First-principles data

B20 CoGe (0 0 1), 4.6 Å thick film by PBE => surface formation energy 1.23 J m⁻²
Sn2SbBr in P-6m2, (11-20) surface, 4.3 Å film by r2SCAN => ionization potential (IP) 4.72 eV
Cu₂NiSn (1 0 0) in Pmmn, 8.6 Å thick film by MACE-MPA-0 (machine-learned potential) => surface formation energy 0.93 J m⁻²
cubic CdTe in F4̄3m, neutral Cd vacancy, 32-site supercell, μ_Cd at the Cd-rich limit by LDA => formation energy 2.41 eV
Ge₂Sb₄Se₃Te₅ in Cm by optB88-vdW => formation energy per atom -0.18 eV/atom
Cd3SSe2 in Cm by PBEsol => calculated maximum gap around the Fermi energy 0.651 eV, calculated HOMO-LUMO gap 0.651 eV
Mg2CdZnO4 in P4mm by PBE => average volume per atom 11.0 Å³ per atom
PbSnI₄ in P2/m, isolated sheet, 3L by PBE+D3(BJ) => EA 3.83 eV